Computed values

Formula  System  Functional  Remark  Result
mono-F-terminated Si(100)-(2×1) (one F bonded to each dimer atom)  etch step (*Si)2(*SiF)Si• + F2(g) → (*Si)2(*SiF)SiF + F(g) (the dangling bond taking F from F2), periodic surface cell, 1.18 nm² in area  r2SCAN+rVV10  not checked against measurements; other bonds change too; the path was followed in a higher electronic state  ΔE_rxn (separated reactants → adsorbed products, before desorption) -7.78 eV; desorption energy (E_des) of the gas-phase product 3.74 eV
bare Mo(110) slab  reaction MoCl5 → MoCl4* + Cl* at a full inhibitor layer of acetic acid (bound by AcOH → C2H3O* + O* + ½ H2; 3.9 per nm²), 1.54 nm² of surface per supercell  rev-vdW-DF2//r2SCAN+rVV10  not checked against measurements  reaction energy before product desorption, relative to the separated reactants -2.65 eV
SiH3SiH* decomposition to SiH3* + SiH* on an Si-terminated PtSi(011) slab with axes labelled so that b < a < c  -  rev-vdW-DF2  not checked against measurements  ΔE of reaction with adsorbates at infinite separation -0.47 eV
reaction Ir(cod)(Cp)* → Ir(cyclo[CCH2CH2CHCHCH2CH2CH])(Cp)* + H* on Ir(111)  cod: 1,5-cyclooctadiene  RPBE//rev-vdW-DF2  this method puts whole depositions too far uphill  ΔE of reaction with adsorbates at infinite separation -1.42 eV
amorphous WO3 with 4.1 OH/nm² (model of the native oxide on W)  reaction SiMe3(NMe2) → SiMe3* + NMe2* (SiMe3(NMe2) = (dimethylamino)trimethylsilane), 1.46 nm² of surface per supercell  rev-vdW-DF2//r2SCAN+rVV10  not checked against measurements; one patch of a glass that a learned potential made  reaction energy from the separated reactants to the adsorbed products, with the surface annealed -1.06 eV
O-precovered W(110) (θ = 0.5 ML, threefold hollows, 2×1 structure)  reaction H2 → H* + H* (on the surface's metal atoms), 1.13 nm² of surface per supercell  r2SCAN+rVV10  not checked against measurements  reaction energy before product desorption, relative to the separated reactants -1.10 eV
the reaction AlH(iPr-amd)* → Al(iPr-amd)* + H* on Al/Co-terminated CoAl(110)  iPr-amd: N,N'-diisopropylacetamidinate  r2SCAN+rVV10//rev-vdW-DF2  this method puts whole depositions too far uphill; the slab's lower magnetic state isn't used  ΔE of reaction with adsorbates at infinite separation -0.01 eV
dissociation of adsorbed CH3CH(CH2)CH3 into adsorbed CH3C(CH2)CH3 and an adsorbed H atom on Al-terminated γ-TiAl(110)  -  rev-vdW-DF2  not checked against measurements  ΔE of reaction with adsorbates at infinite separation -0.16 eV
hydroxylated monoclinic ZrO2(-111), with 4.5 bridging OH per nm²  reaction O-H* + Hf(MeCp)2Me(OMe) → O-Hf(MeCp)2(OMe)* + CH4 (Hf(MeCp)2Me(OMe) = methoxo(methyl)bis(methylcyclopentadienyl)hafnium), 1.33 nm² cell  HSE06-D3(BJ)//r2SCAN+rVV10  not checked against measurements; other bonds change too  reaction energy before product desorption, relative to the separated reactants -3.59 eV; ΔE_r for non-interacting reactants going to non-interacting products -3.36 eV; product desorption energy 0.23 eV
H-transfer step from adsorbed CH3CH2CHCH2 to the Ru(10-11) surface, CH3CH2CHCH2* → CH3CHCHCH2* + H*  -  r2SCAN+rVV10//rev-vdW-DF2  not checked against measurements  ΔE of reaction with adsorbates at infinite separation -0.70 eV
methylated amorphous SiO2 with 2.8 Si-CH3/nm² and 1.4 OH/nm² (model of SiOCH)  reaction O-H* + Mo(MeCp)(CO)2(NO) → O-Mo(CO)2(NO)* + MeCpH (Mo(MeCp)(CO)2(NO) = dicarbonyl(methylcyclopentadienyl)(nitrosyl)molybdenum), 1.45 nm² of surface per supercell  optB88-vdW//r2SCAN+rVV10  not checked against measurements; one patch of a glass that a learned potential made; the slab may have a lower form  reaction energy before product desorption, relative to the separated reactants -0.29 eV; ΔE_r for non-interacting reactants going to non-interacting products 0.89 eV; reaction energy between isolated reactants and isolated products, surface annealed 0.70 eV; product desorption energy 1.19 eV
dissociation step *CH3N(CH3)CCH → *N(CH3)2 + *CHC on the (110) facet of NiAl terminated by both Al and Ni  -  r2SCAN+rVV10//rev-vdW-DF2  not checked against measurements  ΔE of reaction with adsorbates at infinite separation 0.24 eV
the reaction SiH2OCH(CH2N(CH3)2)(CH3)* → SiHOCH(CH2N(CH3)2)(CH3)* + H* on Ni(111)  -  optB88-vdW//rev-vdW-DF2  not checked against measurements  ΔE of reaction with adsorbates at infinite separation -0.40 eV
a-Si3N4 with 4.3 NH2/nm² and 4.3 NH/nm²  reaction [CHO2]* + MoO2Cl2 → Cl* + [CHO2]MoO2Cl at a full inhibitor layer of HCOOH (bound by HCOOH + NH2* → CHO2* + NH3; 4.3 per nm²), 1.16 nm² of surface per supercell  HSE06-D3(BJ)//r2SCAN+rVV10  not checked against measurements; its edge-sharing tetrahedra may be unusually reactive; one patch of a glass that a learned potential made; the slab has a lower form  ΔE_r for non-interacting reactants going to non-interacting products 0.41 eV
borophosphosilicate glass (BPSG) with 3 B and 2 P atoms per 14 Si atoms (Si28B6P4O75 cell)  reaction P-O + H2 → P-H + H-O of one molecule with one P-O bond, lowest among the bonds of this kind examined  r2SCAN on r2SCAN+rVV10 geometries  the same calculation in r2SCAN+rVV10 missed its lab check on reaction energies; the glass is a bond-switching model  overall reaction energy from the free gas molecule and guest-free glass to the product (negative if downhill) -0.12 eV
amorphous HfO2 with 6.7 OH per nm²  reaction O-H* + HfCp(NMe2)3 → O-Hf(C5H5)(NMe2)2* + HNMe2 (HfCp(NMe2)3 = (cyclopentadienyl)tris(dimethylamido)hafnium) at a full inhibitor layer of acetylacetone (enol) (bound by Hacac + OH* → C5H7O2* + H2O; 3.3 per nm²), 1.19 nm² cell  HSE06-D3(BJ)//r2SCAN+rVV10  not checked against measurements; a surface atom is drawn up, over an unknown barrier; one patch of a glass that a learned potential made  reaction energy before product desorption, relative to the separated reactants 0.67 eV; ΔE_r for non-interacting reactants going to non-interacting products 0.74 eV
CH3F(a) → CH3(a) + F(a) on RhAl(110)-Al/Rh  -  RPBE//rev-vdW-DF2  not checked against measurements  ΔE of reaction with adsorbates at infinite separation -0.93 eV
Cu native-oxide surrogate, Cu2O(100) with 5.6 bridging OH per square nanometer  reaction O-H* + MoCp2H2 → O-MoH(C5H5)2* + H2 (MoCp2H2 = bis(cyclopentadienyl)dihydridomolybdenum), 1.43 nm² of surface per supercell  rev-vdW-DF2//r2SCAN+rVV10  not checked against measurements  ΔE_r for non-interacting reactants going to non-interacting products -0.15 eV
Rh(111): cyclo[CH2CH2CH2CH2CH2CH2]* → cyclo[CH2CH2CH2CH2CH2CH]* + H*  -  optB88-vdW//rev-vdW-DF2  not checked against measurements  ΔE of reaction with adsorbates at infinite separation 0.13 eV
dissociation of adsorbed SiHOCH3 into adsorbed CH3O and SiH on the Si-terminated TaSi2(10-12) surface  -  r2SCAN+rVV10//rev-vdW-DF2  not checked against measurements; the surface itself rearranges  ΔE of reaction with adsorbates at infinite separation -0.42 eV
a-TiO2 (4.1 OH/nm²)  reaction MoCl5 → MoCl4* + Cl* at a full inhibitor layer of 3-hexyne (bound by hexyne + H* → C6H11*; 2.7 per nm²), less one molecule per cell,, 1.46 nm² of surface per supercell  HSE06-D3(BJ)//r2SCAN+rVV10  not checked against measurements; one patch of a glass that a learned potential made  reaction energy before product desorption, relative to the separated reactants -1.49 eV
bare TiN(100)  reaction Zr(NMe2)4 → C8H23N4Zr* + H* (by C-H scission, on the surface's metal atoms; Zr(NMe2)4 = tetrakis(dimethylamido)zirconium) at a full inhibitor layer of aniline (bound by aniline → C6H6N* + ½ H2; 4.5 per nm²), 1.78 nm² cell  rev-vdW-DF2//r2SCAN+rVV10  not checked against measurements  reaction energy before product desorption, relative to the separated reactants 1.86 eV
Cu(100) + 3.9 Br nm⁻² (terrace)  etch step *CuBr + *Br → CuBr2(g) (the Cu is an adatom, and takes Br from the terrace), periodic surface cell, 1.01 nm² in area  r2SCAN+rVV10  not checked against measurements; the open-shell product is less sure  energy of reaction with the products at infinite separation 3.82 eV; desorption energy (E_des) of the gas-phase product 3.91 eV
loss of one H atom from adsorbed Si3H8 to the surface, forming SiH3SiH2SiH2* and H*, on Si-terminated NiSi2(111)  -  rev-vdW-DF2  not checked against measurements  ΔE of reaction with adsorbates at infinite separation -0.71 eV
reaction Al(N(CH3)2)2I* → Al(N(CH3)2)I* + N(CH3)2* on Al-terminated θ-CuAl2(001)  -  rev-vdW-DF2  this method puts whole depositions too far uphill  ΔE of reaction with adsorbates at infinite separation 0.22 eV
reaction Zr(CH3)Cp2* → Zr(CH3)(Cp)* + (Cp)* on Si-terminated ZrSi2(021) (axes c < a < b)  -  optB88-vdW//rev-vdW-DF2  this method puts whole depositions too far uphill  ΔE of reaction with adsorbates at infinite separation -0.18 eV
the reaction CH3N* → CH3* + N* on Si-terminated HfSi(210) (axes b < c < a)  -  r2SCAN+rVV10//rev-vdW-DF2  not checked against measurements  ΔE of reaction with adsorbates at infinite separation 0.21 eV
the reaction SiF3* → SiF2* + F* on Si-terminated C54-TiSi2(111)  -  rev-vdW-DF2  not checked against measurements  ΔE of reaction with adsorbates at infinite separation 0.47 eV
the reaction Al(CH3CH(CH3)O)I2* → AlI2* + CH3CH(CH3)O* on Al-terminated Al3Ti(110)  -  r2SCAN+rVV10//rev-vdW-DF2  this method puts whole depositions too far uphill  ΔE of reaction with adsorbates at infinite separation 0.43 eV
SiH3Cl* → SiH3* + Cl* step on ruthenium/silicon-terminated CsCl-type RuSi(110)  -  optB88-vdW//rev-vdW-DF2  not checked against measurements  ΔE of reaction with adsorbates at infinite separation 0.29 eV
decomposition of adsorbed SiHN(C(CH3)(NCH3))(CH3) to adsorbed Me-amd and SiH on Si-terminated MnP-type RhSi(011) (lattice parameters b < a < c)  Me-amd: N,N'-dimethylacetamidinate  RPBE//rev-vdW-DF2  not checked against measurements  ΔE of reaction with adsorbates at infinite separation 0.12 eV
H-terminated Si0.5Ge0.5(100)-(2×1) surface with one H per dimer atom  etch step H(g) → H (on the site's own Si), with the surface's Ge-Si parted (the first reaction of H• near the Si-Ge dimer bond of (*Ge)2(*GeH)SiH), four-coordinate silicon site, initial bond distances 1.49 Å to hydrogen and 2.38, 2.39 and 2.44 Å to germanium, 1.22 nm² cell  HSE06-D3(BJ)//r2SCAN+rVV10  not checked against measurements; one random arrangement of the alloy  reaction energy referenced to the separated reactants -1.12 eV